Computed values

monoclinic Li2O16Ti6Zn3 (10-1) (space group P21, No. 4); DFT-r2SCAN; E_surf: 0.8 J/m^2
perovskite O3OsSr (010) (space group Pnma, No. 62); DFT-r2SCAN; E_surf: 1.4 J/m^2
cubic AlC4Ti3 (100) (space group Pm-3m, No. 221); DFT-r2SCAN; E_surf: 1.6 J/m^2
cubic Cr (411) (space group Im-3m, No. 229); DFT-r2SCAN; E_surf: 2.8 J/m^2; vs expt.: Cr (bcc, Im-3m): mean surface energy 2.2 J/m²
triclinic AsBiNiO5 (1-11) (space group P-1, No. 2); r2SCAN+U; E_surf: 0.7 J/m^2
triclinic Ge2O7Sc2 (001) (space group P-1, No. 2); DFT-r2SCAN; E_surf: 0.7 J/m^2
tetragonal Cu3Se4Ta (101) (space group I-42m, No. 121); r2SCAN+rVV10; E_surf: 0.2 J/m^2
hexagonal Ba3InO9Ru2 (0001) (space group P63/mmc, No. 194); DFT-r2SCAN; E_surf: 1.0 J/m^2
orthorhombic Au3Ga2Rb (310) (space group Pnma, No. 62); DFT-r2SCAN; E_surf: 0.6 J/m^2
tetragonal FeKO2 (101) (space group I-42d, No. 122); DFT-r2SCAN (remark: may be polar); E_surf: 0.9 J/m^2
hexagonal La4MnOS6 (10-10) (space group P63mc, No. 186); DFT-r2SCAN; E_surf: 0.7 J/m^2
orthorhombic Cu2La2Sn (041) (space group Cmmm, No. 65); DFT-r2SCAN; E_surf: 0.8 J/m^2